Calculated properties

Ir [Fm-3m], cleavage through a sheet of interstitial N in the (111) plane, 3.91 N per nm² or 1 per 4 primitive cells of the plane, neutral cell, cut between atomic planes 2.22 Å apart
functional: r2SCAN meta-GGA
remark: not checked against measurements
change in the rigid work of separation per N atom (from the pure crystal's): -1.99 eV
peak traction (in rigid separation): 37.3 GPa
relative change in the peak traction (from the pure crystal's): -12.0 %

Zr(MeCp)(CH3) adsorbed on Al-terminated D023-ZrAl3(110)
functional: rev-vdW-DF2
net Bader charge on the adsorbate: 0.02 e
work function change on adsorption (one adsorbate per 1.47 nm²): -0.48 eV
highest harmonic wavenumber of the adsorbate: 3144 cm-1

clean Si(111) 2×2, adatom/rest-atom reconstructed, C atom (bonded to H and 2 C, and to Si of the surface; one of 2 alike) of intact adsorbed aniline, adsorbed at a surface density of 0.65 × 10¹⁴ per cm²
functional: r²SCAN+rVV10
remark: the real surface's full reconstruction is left out
bond length C-H: 1.09 Å
shortest bond length C-C: 1.48 Å
longest bond length C-C: 1.49 Å
bond length C-Si (to the surface): 2.01 Å
height above the adsorbate-free surface's top heavy atom: 1.9 Å

reaction CuI* + H* → Cu* + HI* on Al/Cu-terminated θ-CuAl2(101)
functional: RPBE//rev-vdW-DF2
remark: only an estimate, as no saddle converged
activation barrier from the separately adsorbed reactants: 1.59 eV

HCHO on Cp-precovered Mo(110) (2.3 Cp/nm²), supercell area of 1.75 nm²
functional: RPBE//rev-vdW-DF2
remark: the same calculation in rev-vdW-DF2 missed its lab check on clean surfaces
adsorption energy (negative if bound): -1.33 eV

GaN (gallium nitride), nearest-neighbor Be(Ga)–P(N) pair, 0 charge state, S = 1/2, symmetry close to Cs
functional: HSE06 hybrid DFT
net spin on all the Be atoms: 0.07 electrons
net spin on all the Ga atoms: 0.05 electrons
net spin on all the N atoms: 0.40 electrons
net spin on all the P atoms: 0.48 electrons

amorphous In-Ga-Zn-O (In:Ga:Zn = 4:2:3), O atom (neighbours Zn at 1.96 Å (which has 4 O), In at 2.02 Å (5 O), In at 2.08 Å (5 O)), pristine structure from quench run 5, 1 eV line broadening, absolute energy scale set by the measured peak of ZnO
functional: r²SCAN with half a core hole
remark: not checked against measurements; a learned potential made the glass
peak cross-section of the O K-edge absorption (1st of 3 peaks): 0.82 Mb
peak cross-section of the O K-edge absorption (2nd of 3 peaks): 0.90 Mb
peak cross-section of the O K-edge absorption (3rd of 3 peaks): 0.78 Mb

gas-phase reaction AlH(CH3)2 + H2 → AlH2(CH3) + CH4
functional: transition-state theory with Eckart tunneling on PW6B95-D3(BJ)//ωB97X-D3(BJ)
remark: the same calculation in ωB97M-V missed its lab check on rates
log10 of the rate constant in cm³ molecule⁻¹ s⁻¹ (100 °C, high-pressure limit): -26.8
log10 of the rate constant in cm³ molecule⁻¹ s⁻¹ (200 °C, high-pressure limit): -23.8
log10 of the rate constant in cm³ molecule⁻¹ s⁻¹ (300 °C, high-pressure limit): -21.8
log10 of the rate constant in cm³ molecule⁻¹ s⁻¹ (400 °C, high-pressure limit): -20.3

vacancy-compensated Al-doped zinc-blende ZnO (Al on 12.5% and vacancies on 6.25% of cation sites), fully relaxed, single Zn39Al6O48 SQS
functional: r²SCAN+rVV10
mean Bader charge of Zn: 1.28 e
mean Bader charge of Al: 2.56 e
mean Bader charge of O: -1.36 e

SiH2I2(ads) → SiHI2(ads) + H(ads) on Mo3Si(110) (Si termination, Br precoverage 7.4 nm⁻²), supercell area of 1.35 nm²
functional: rev-vdW-DF2
remark: not checked against measurements; the layer rearranges into a higher form than its reference, and a lower one may exist; an adsorbed state may be short-lived
reaction energy (each species adsorbed separately): 0.65 eV

Zr (zirconium) [P63/mmc], Pd solute
functional: r2SCAN meta-GGA
remark: this method missed its lab check on differences between solutes
equilibrium activation energy of diffusion by vacancies, from its most stable site: 3.01 eV

low-density amorphous InGaZnO4 (4.75 g/cm³), Zn atom (bonded to 4 O; 2.98 Å from the defect) at an O vacancy (charge +2; the missing O was bonded to 1 In, 1 Ga and 2 Zn; nearest metals Zn at 1.9 Å, Ga at 2.2 Å, In at 2.6 Å, Zn at 2.7 Å and Zn at 3.0 Å)
functional: LAK on r²SCAN geometries
remark: such values missed their lab check; a learned potential made the glass; includes a lasting rearrangement of the glass
quadrupole coupling C_Q of ⁶⁷Zn: 34.2 MHz

Cl in fcc Rh (at the Σ3 (111)[1-10] coherent twin STGB), substitutional (Rh replaced), solute loading 1.33 atoms per nm²
functional: PBEsol + Landauer transport
remark: the same calculation in r2SCAN missed its lab check on pure metals' clean boundaries; may not be converged
specific resistance added to the clean boundary's: 0.0801 fΩ m²
specific resistance: 0.158 fΩ m²
mean electron reflection probability: 25.8 %
Landauer conductance per area: 1.632 ×10¹⁵ S/m²

amorphous In-Ga-Zn-O (In:Ga:Zn = 3:1:1), mean spectrum of 8 random O atoms, pristine structure from quench run 6, 1 eV line broadening, absolute energy scale set by the measured peak of ZnO
functional: r²SCAN with a full core hole
remark: such values missed their lab check; a learned potential made the glass
onset of the O K-edge absorption (where the cross-section reaches 0.25 Mb): 531.84 eV
centroid of the O K-edge absorption (over 528 to 548 eV): 538.41 eV
peak energy of the O K-edge absorption (1st of 2 peaks): 533.8 eV
peak energy of the O K-edge absorption (2nd of 2 peaks): 538.3 eV

β-silicon nitride, nearest-neighbor C(N)–Mg(Si) pair, ground-state structure at each charge state q
functional: r2SCAN meta-GGA
remark: not checked against measurements
relaxation volume (charge -1, Fermi level at the valence band top): 9.9 Å³
relaxation volume (charge -1, Fermi level at the conduction band bottom): 7.6 Å³
slope of the formation energy with tensile biaxial strain in the (001) plane (charge -1, Fermi level at the valence band top): -379 meV/%
slope of the formation energy with tensile strain under uniaxial stress along [100] (charge -1, Fermi level at the valence band top, minimum over orientations): -150 meV/%
slope of the formation energy with tensile strain under uniaxial stress along [100] (charge -1, Fermi level at the valence band top, maximum over orientations): -59 meV/%

the aqueous cleavage of the Ge-Si bond of GeH(OH)2-SiH3 (a cluster model of SiGe) by water (helped by NH3), 3 further explicit waters, etchant at 1 mol/L, associative path
functional: r²SCAN-D4/SMD//B3LYP-D4
remark: this method missed its lab check
Gibbs energy of the reactant complex relative to the separated reactants (25 °C): 6.2 kJ/mol
Gibbs energy of the first intermediate relative to the separated reactants (adduct, 25 °C): 39.8 kJ/mol
Gibbs energy of the second transition state relative to the separated reactants (Ge-Si breaks, 25 °C): 113.2 kJ/mol
Gibbs energy of the second intermediate relative to the separated reactants (with the bond broken and a new group on the center, 25 °C): 95.8 kJ/mol
Gibbs energy of the third transition state relative to the separated reactants (H transfer, 25 °C): 95.9 kJ/mol
Gibbs energy of the product complex relative to the separated reactants (25 °C): -10.8 kJ/mol

hydroxylated α-cristobalite SiO2(101) with 4.9 single silanols per nm², reaction O-VOCl2* + H2O + H2O → O-VOCl(OH)* + HCl + H2O (co-reactant's ligand exchange; following O-H* + VOCl3 → O-VOCl2* + HCl; the grafted V is bonded to one O of the surface), 1.63 nm² supercell
functional: HSE06-D3(BJ)//r²SCAN+rVV10
remark: not checked against measurements
co-adsorption energy of both molecules before reaction (negative if bound): -1.17 eV
reaction energy (from the separated reactants to the separated products): 0.11 eV
reaction energy (from the separated reactants to the adsorbed products, before desorption): -0.61 eV
desorption energy of both gaseous products: 0.72 eV

bare TiC(100), ordered monolayer of the thiol C8H18S (R-SH → RS* + ½ H2, R = octyl)
functional: optB88-vdW on rev-vdW-DF2 geometries
remark: not checked against measurements; a small difference, which magnifies errors
reaction energy per added molecule (on going from 3.57 to 4.29 per nm², negative if favourable): -0.8 eV
reaction energy per added molecule (on going from 4.29 to 5.36 per nm², negative if favourable): -1.2 eV

amorphous In-Ga-Zn oxide (In:Ga:Zn = 2:3:1), Ga atom (bonded to 5 O; 3.55 Å from the defect) at an O vacancy holding one H (charge -1; as H on metal; the missing O was bonded to 2 In and 2 Ga; nearest metals In at 1.6 Å, In at 2.1 Å, Ga at 2.2 Å, Ga at 2.3 Å and Zn at 3.4 Å)
functional: LAK on r²SCAN geometries
remark: such values missed their lab check; a learned potential made the glass; metals trap two of the electrons, and in HSE06 such forms are almost never as stable as charge +1
quadrupole coupling C_Q of ⁷¹Ga: -19.5 MHz

MoP [P-6m2], Pd on Mo's site, rich limits set by the pure elements or spontaneous vacancies, ignoring other compounds
functional: optB86b-vdW on r²SCAN geometries
remark: not checked against measurements
solution energy (Mo-rich, Pd from bulk Pd): 1.69 eV
solution energy (P-rich, Pd from bulk Pd): 0.32 eV

luzonite Ga3AlAs4, Cr(i) center, alloy with ordered site occupancies
functional: DD-RSH-CAM
distance from the Cr atom to its nearest neighbour, Ga (charge +2): 2.67 Å
distance from the Cr atom to its nearest neighbour, As (charge +1): 2.54 Å
distance from the Cr atom to its nearest neighbour, As (charge 0): 2.56 Å

fluorinated monoclinic HfO2(001) surface with 7.6 bridging F atoms per nm², C atom (bonded to H and 2 O) of intact adsorbed HCOOH, adsorbed at a surface density of 0.95 × 10¹⁴ per cm²
functional: HSE06 ΔSCF on r²SCAN+rVV10 geometries
remark: not checked against measurements; one of several forms of this termination; the surface is metastable, as it has a lower form; less sure, as electrons probably drifted into a level that the hole pulls down
core-level C 1s binding-energy shift (relative to C bonded to H and 2 O in gaseous HCOOH): -0.30 eV

the reaction CH2OH* → CH2* + OH* on Co/Si-terminated CoSi2(110)
functional: optB88-vdW//rev-vdW-DF2
remark: the same calculation in rev-vdW-DF2 missed its lab check
activation barrier from the adsorbed reactant: 0.39 eV

silicon- and carbon-doped cubic rocksalt Al0.67Sc0.33N (4.17% of cation sites and 4.17% of anion sites, respectively), fully relaxed, single Al30Sc16Si2C2N46 SQS
functional: DFT-LDA
remark: not checked against measurements
lattice constant a: 4.177 Å